- Ti2AlN (P63/mmc), Re on Ti's site: optB86b-vdW on r²SCAN geometries (remark: not checked against measurements) heat of solution of rhenium (references: bulk Re and bulk Ti) 2.29 eV
- cubic PtAl₂ (Fm3̄m, #225), Cr incorporated on the Al sublattice (CrAl), rich limits set by the pure elements or spontaneous vacancies, ignoring other compounds: optB86b-vdW on r²SCAN geometries (remark: not checked against measurements) defect formation energy of dissolved Cr, Pt-rich chemical potentials, bulk Cr reference 0.61 eV, defect formation energy of dissolved Cr, Al-rich chemical potentials, bulk Cr reference 1.93 eV
- an extra Ni atom in borophosphosilicate glass with three B and two P to 14 Si, charge +1, Fermi level at mid-gap, mean over cells' lowest sites: PBEsol on r²SCAN geometries (remark: not checked against measurements; the glass is a bond-switching model) solution energy relative to bulk Ni 2.27 eV, solution energy with a gas-phase Ni atom as reference -3.19 eV
- tetragonal IrO₂ (P4₂/mnm, #136), C interstitial (Cᵢ), most stable site, C taken from CH4 with release of H2: PBEsol on rescaled r²SCAN geometries (remark: not checked against measurements) E_sol (no ZPE) 5.10 eV, ZPE-corrected solution energy (ZPE from r2SCAN) 4.60 eV
- an extra Ga atom in hydrogenated amorphous silicon carbonitride (SiCN:H) with 21% H, charge +1, Fermi level at mid-gap, mean over cells' lowest sites: r²SCAN+rVV10 on r²SCAN geometries (remark: not checked against measurements; the glass is a bond-switching model; the guest binds to a flaw of the glass in some cells; the glass settled further in some cells) solution energy relative to bulk Ga 0.00 eV
- hexagonal Ti₅Si₃ (P6₃/mcm, #193), Cd incorporated on the Ti sublattice (CdTi), the lowest of the inequivalent sites: RPBE on r²SCAN geometries (remark: not checked against measurements) heat of solution of cadmium (references: bulk Cd and bulk Ti) 1.92 eV
- cubic Ag (Fm3̄m, #225), C interstitial (Cᵢ), most stable site, C next to 6 Ag, C taken from CH4 with release of H2: RPBE on rescaled r²SCAN geometries (remark: the same calculation in r2SCAN missed its lab check on heats of solution) E_sol (no ZPE) 5.46 eV, ZPE-corrected solution energy (ZPE from r2SCAN) 4.89 eV
- hexagonal V₂AlC (P6₃/mmc, #194), Mo interstitial (Moᵢ): optB86b-vdW on r²SCAN geometries (remark: not checked against measurements; it pushes an atom of Al off its site) solution energy of Mo relative to bulk Mo 4.30 eV
- cubic Ni₃Si (Pm3̄m, #221), Zn incorporated on the Si sublattice (ZnSi): PBEsol on r²SCAN geometries (remark: not checked against measurements) heat of solution of zinc (references: bulk Zn and bulk Si) 1.57 eV
- hexagonal VSi₂ (P6₂22, #180), one B atom captured by the V monovacancy, B next to 4 Si and 3 V, including the vacancy's formation, B taken from B2H6 with release of H2, removed V referred to the pure element: RPBE on rescaled r²SCAN geometries (remark: not checked against measurements) E_sol (no ZPE) 4.05 eV, ZPE-corrected solution energy (ZPE from r2SCAN) 3.75 eV
- trigonal Ta₂N (P3̄1m, #162), In incorporated on the N sublattice (InN), the lowest of the inequivalent sites, rich limits set by the pure elements or spontaneous vacancies, ignoring other compounds: RPBE on r²SCAN geometries (remark: not checked against measurements) defect formation energy of dissolved In, Ta-rich chemical potentials, bulk In reference 7.40 eV, defect formation energy of dissolved In, N-rich chemical potentials, bulk In reference 9.75 eV
- hexagonal Ta₂AlC (P6₃/mmc, #194), Zn interstitial (Znᵢ): PBEsol on r²SCAN geometries (remark: not checked against measurements) solution energy of Zn relative to bulk Zn 1.38 eV
- RhSi (Pnma), Re on Si's site: r2SCAN (remark: not checked against measurements) heat of solution of rhenium (references: bulk Re and bulk Si) 4.27 eV
- hexagonal TiB₂ (P6/mmm, #191), Ta incorporated on the Ti sublattice (TaTi): r2SCAN (remark: not checked against measurements; may not be converged with the cell's size) heat of solution of tantalum (references: bulk Ta and bulk Ti) 0.82 eV
- amorphous GeO2, one He atom, at one cell's lowest site, centred 3.26 Å from the nearest atom of the undisturbed glass, closest contact He to O 3.26 Å: r²SCAN on r²SCAN+rVV10 geometries (remark: not checked against measurements; a learned potential made the glass) gas insertion energy E_ins (w.r.t. the free gas, negative for binding) -0.01 eV
- interstitial Rh in organosilicate glass (SiCOH) where methyl groups number one-third of the Si atoms, charge +1, Fermi level at mid-gap, mean over cells' lowest sites: HSE06 on r²SCAN geometries (remark: not checked against measurements; the glass is a bond-switching model) solution energy with a gas-phase Rh atom as reference -1.39 eV
- tetragonal Ta₄N₅ (I4/m, #87), Pt incorporated on the Ta sublattice (PtTa): r2SCAN (remark: not checked against measurements) heat of solution of platinum (references: bulk Pt and bulk Ta) 5.17 eV
- NbAl3 (I4/mmm), Ni on Nb's site: r2SCAN (remark: not checked against measurements) heat of solution of nickel (references: bulk Ni and bulk Nb) 1.65 eV
- orthorhombic IrSi (Pnma, #62), Rh interstitial (Rhᵢ): r2SCAN (remark: not checked against measurements; it pushes an atom of Ir off its site) solution energy of Rh relative to bulk Rh 1.81 eV
- cubic RuSi (Pm3̄m, #221), Mo incorporated on the Si sublattice (MoSi): r2SCAN (remark: not checked against measurements) heat of solution of molybdenum (references: bulk Mo and bulk Si) 2.55 eV
- OsAl (Pm-3m), Sn on Al's site: PBEsol on r²SCAN geometries (remark: not checked against measurements) heat of solution of tin (references: bulk Sn and bulk Al) 1.80 eV
- hexagonal VN (P6̄m2, #187), Ti incorporated on the vanadium sublattice (Ti_V), rich limits set by the pure elements or spontaneous vacancies, ignoring other compounds: PBEsol on r²SCAN geometries (remark: not checked against measurements) defect formation energy of dissolved Ti, V-rich chemical potentials, bulk Ti reference -0.21 eV, defect formation energy of dissolved Ti, N-rich chemical potentials, bulk Ti reference -2.97 eV
- trigonal Ni₂Al₃ (P3̄m1, #164), vanadium incorporated on the Al sublattice, the lowest of the inequivalent sites: r2SCAN (remark: not checked against measurements) heat of solution of vanadium (references: bulk V and bulk Al) 1.58 eV
- amorphous phase of Hf₂Si₂O₅N₂, one H2 molecule, at one cell's lowest site, centred 2.54 Å from the nearest atom of the undisturbed glass, closest contact H to N 2.41 Å: PBE0-D3(BJ) on r²SCAN+rVV10 geometries (remark: not checked against measurements; a learned potential made the glass) gas insertion energy E_ins (w.r.t. the free gas, negative for binding) -0.14 eV
- isolated Ge atom dissolved interstitially in an amorphous Si-rich SiN:H dielectric (H atomic fraction 13%), charge +1, Fermi level at mid-gap, mean over cells' lowest sites: r2SCAN (remark: not checked against measurements; the glass is a bond-switching model; an electronic state is unsure) solution energy relative to bulk Ge 2.32 eV, solution energy with a gas-phase Ge atom as reference -1.55 eV
- hexagonal TaN (P6̄2m, #189), Pt incorporated on the Ta sublattice (PtTa), the lowest of the inequivalent sites, rich limits set by the pure elements or spontaneous vacancies, ignoring other compounds: PBEsol on r²SCAN geometries (remark: not checked against measurements; may not be converged with the cell's size) defect formation energy of dissolved Pt, Ta-rich chemical potentials, bulk Pt reference 4.05 eV, defect formation energy of dissolved Pt, N-rich chemical potentials, bulk Pt reference 1.36 eV
- excess Mn atom in non-crystalline HfSiO₄, charge 0, mean over cells' lowest sites: PBEsol on r²SCAN geometries (remark: not checked against measurements; a learned potential made the glass) solution energy relative to bulk Mn 2.00 eV, solution energy with a gas-phase Mn atom as reference -2.55 eV
- hexagonal Ta₅N₆ (P6₃/mcm, #193), Os incorporated on the Ta sublattice (OsTa), the lowest of the inequivalent sites: PBEsol on r²SCAN geometries (remark: not checked against measurements) heat of solution of osmium (references: bulk Os and bulk Ta) 3.95 eV
- amorphous WO3, one Ar atom, at one cell's lowest site, centred 3.17 Å from the nearest atom of the undisturbed glass, closest contact Ar to O 3.24 Å: r²SCAN+rVV10 (remark: not checked against measurements; a learned potential made the glass; its cells are open ones, with large voids) gas insertion energy E_ins (w.r.t. the free gas, negative for binding) -0.28 eV, ZPE correction to E_sol 0.01 eV
- RhAl (Pm-3m), interstitial S, most stable site, S next to 2 Al and 4 Rh, S taken from H2S with release of H2: RPBE on rescaled r²SCAN geometries (remark: not checked against measurements; the small cell strains the interstitial, raising its energy) E_sol (no ZPE) 5.46 eV, ZPE-corrected solution energy (ZPE from r2SCAN) 5.41 eV
- orthorhombic ZrSi₂ (Cmcm, #63), Ga incorporated on the Zr sublattice (GaZr), rich limits set by the pure elements or spontaneous vacancies, ignoring other compounds: PBEsol on r²SCAN geometries (remark: not checked against measurements) defect formation energy of dissolved Ga, Zr-rich chemical potentials, bulk Ga reference 4.36 eV, defect formation energy of dissolved Ga, Si-rich chemical potentials, bulk Ga reference 2.08 eV
- tetragonal W₂N (I4₁/amd, #141), Pd interstitial (Pdᵢ): optB86b-vdW on r²SCAN geometries (remark: not checked against measurements; the host's order may not be its lowest; a lower, disordered structure isn't counted) solution energy of Pd relative to bulk Pd 5.14 eV